DFT results

r²SCAN predicts that Pb₅Si₇ (P3m1) has a formation energy of 0.40 eV atom⁻¹. HSE06 predicts that Ge₄RuP₄ (P1) has a formation energy of -0.31 eV atom⁻¹. HSE06 predicts that Au₆Nb₃Ta (Amm2) has a formation energy of -0.09 eV atom⁻¹. HSE06 gives Ag₄CaBaSi₄ (Cmmm) a formation energy of -0.23 eV atom⁻¹.